free-standing (110) film of 7 cation layers cut from zinc blende (F-43m) ZnO, Miller indices referred to a 4.5 × 4.5 × 4.5 Å cell, clean surface / r2SCAN+rVV10 (remark: not checked against measurements; the k-mesh can miss a band edge) / ionisation energy (mean of both faces): 6.11 eV / mean electron affinity of the two faces: 4.68 eV / calculated bandgap energy (counting any surface states): 1.43 eV
unsupported 8-cation-layer Hf0.5Zr0.5O2 (112) slab cleaved from the tetragonal P42/nmc phase, indexing cell: 3.6 × 3.6 × 5.2 Å, cation order: alternating Hf/Zr planes, biaxial strain: +3%, adsorbates: none / one-shot HSE06 on r2SCAN+rVV10 orbitals and geometries (remark: not checked against measurements; it may have no barrier to the lower form; only metastable; the k-mesh can miss a band edge) / ionisation energy (mean of both faces): 7.13 eV / mean electron affinity of the two faces: 1.76 eV / calculated bandgap energy (counting any surface states): 5.37 eV
slab model of the monoclinic ZrO2 (001) surface (P21/c, free-standing, 8 cation layers), H2O uptake: 2 per 27 Å² per face / one-shot HSE06 on r2SCAN+rVV10 orbitals and geometries (remark: this method missed its lab check; sensitive to the arrangement of H; the k-mesh can miss a band edge) / IE from the bulk valence band edge (two-face mean): 7.12 eV
free-standing (001) slab of antipolar orthorhombic (Pbca) HfO2 with 2 cation layers, Miller indices referred to a 10.0 × 5.2 × 5.0 Å cell, clean surface / r2SCAN+rVV10 (remark: not checked against measurements; the film left that phase as it relaxed, and what it became depends on the search; the k-mesh can miss a band edge) / ionisation energy (mean of both faces): 7.61 eV / mean electron affinity of the two faces: 2.81 eV / calculated bandgap energy (counting any surface states): 4.79 eV
freestanding anatase-phase (I41/amd) TiO2 nanosheet with (001) faces and 6 cation layers, (2×2) cell, 8 H2O(ads)/57 Å² on each side / r2SCAN+rVV10 (remark: the same calculation in HSE06 missed its lab check; some molecules are loosely bound and turn easily; sensitive to the arrangement of H; the k-mesh can miss a band edge) / IE from the bulk valence band edge (two-face mean): 6.42 eV
unsupported 4-cation-layer slab model of the rutile (P42/mnm) GeO2 (110) surface, (2×1) cell, 2 H2O(ads)/36 Å² on each side / one-shot HSE06 on r2SCAN+rVV10 orbitals and geometries (remark: not checked against measurements; sensitive to the arrangement of H; the k-mesh can miss a band edge) / ionisation energy (mean of both faces): 8.07 eV / mean electron affinity of the two faces: 3.92 eV / calculated bandgap energy (counting any surface states): 4.16 eV
unsupported w-GaN(0001) film (P6_3mc, 6 cation layers), OH⁻/H⁺ adsorbed on the positive/negative polar surface, 3 of each per 2×2 supercell of area 35 Å² / one-shot HSE06 on r2SCAN+rVV10 orbitals and geometries (remark: not checked against measurements; sensitive to the arrangement of H; the k-mesh can miss a band edge) / ionisation energy EI on the P+ side: 7.49 eV / ionisation energy at the polarisation's negative face: 4.79 eV / electron affinity (EA) on the face with positive polarisation charge: 4.33 eV / EA (negative polar face): 1.62 eV / calculated bandgap energy (counting any surface states): 3.16 eV